Computed values

HSE predicts that a disordered solid solution of Ba₂Sn₀.₃₈₉Zr₀.₆₁₁O₄ (I4/mmm) has a theoretical SOC-corrected band gap of 4.97 eV, a theoretical minimum direct band gap of 5.21 eV and a theoretical bandgap bowing coefficient b of -0.89 eV. HSE gives a disordered solid solution of Sb₂S₁.₁₂₅Se₁.₈₇₅ (Pnma) a theoretical SOC-corrected band gap of 1.54 eV, a theoretical minimum direct band gap of 1.74 eV and a theoretical bandgap bowing coefficient b of 0.14 eV.